First-principles data

1. RbSrAsS<sub>4</sub> (P2<sub>1</sub>/m, #11): r2SCAN+rVV10 distance between the nearest arsenic and sulfur atoms 2.16 Å, distance between the nearest strontium and sulfur atoms 3.00 Å, distance between the nearest rubidium and sulfur atoms 3.41 Å
2. V<sub>2</sub>MoB<sub>4</sub> (Immm, #71): DFT (r2SCAN) closest B–B contact distance 1.79 Å, distance between the nearest vanadium and boron atoms 2.21 Å, distance between the nearest molybdenum and boron atoms 2.34 Å
3. AcCrOsO<sub>6</sub> (P312, #149): r2SCAN+U distance between the nearest osmium and oxygen atoms 1.92 Å, distance between the nearest chromium and oxygen atoms 1.97 Å, distance between the nearest actinium and oxygen atoms 2.53 Å
4. SrBiCuS3 (P21/m): DFT (r2SCAN) distance between the nearest copper and sulfur atoms 2.37 Å, distance between the nearest bismuth and sulfur atoms 2.79 Å, distance between the nearest strontium and sulfur atoms 3.04 Å
5. FrRbTiSe<sub>3</sub> (C2/m, #12): r2SCAN+rVV10 distance between the nearest titanium and selenium atoms 2.32 Å, distance between the nearest rubidium and selenium atoms 3.42 Å, distance between the nearest francium and selenium atoms 3.67 Å
6. spinel HgCr<sub>2</sub>Se<sub>4</sub>: DFT (r2SCAN) distance between the nearest chromium and selenium atoms 2.55 Å, distance between the nearest mercury and selenium atoms 2.63 Å
7. PaIBr6 (C2/m): r2SCAN+rVV10 distance between the nearest protactinium and bromine atoms 2.66 Å, distance between the nearest iodine and bromine atoms 2.70 Å
8. LaBi3O4Cl4 (Amm2): DFT (r2SCAN) distance between the nearest bismuth and oxygen atoms 2.24 Å, distance between the nearest lanthanum and oxygen atoms 2.44 Å, distance between the nearest lanthanum and chlorine atoms 2.99 Å, distance between the nearest bismuth and chlorine atoms 3.08 Å
9. AgAu<sub>5</sub> (Amm2, #38): DFT (r2SCAN) closest Ag–Ag contact distance 2.88 Å, closest Au–Au contact distance 2.88 Å
10. NdSmO<sub>2</sub>Cl<sub>2</sub> (P4mm, #99): DFT (r2SCAN) distance between the nearest samarium and oxygen atoms 2.31 Å, distance between the nearest neodymium and oxygen atoms 2.34 Å, distance between the nearest neodymium and chlorine atoms 3.08 Å, distance between the nearest samarium and chlorine atoms 3.09 Å
11. Zr5Fe2Bi (I4/mcm): DFT (r2SCAN) distance between the nearest zirconium and iron atoms 2.74 Å, distance between the nearest zirconium and bismuth atoms 3.09 Å
12. AgPtInO4 (Imma): DFT (r2SCAN) distance between the nearest platinum and oxygen atoms 2.04 Å, distance between the nearest indium and oxygen atoms 2.17 Å, distance between the nearest silver and oxygen atoms 2.28 Å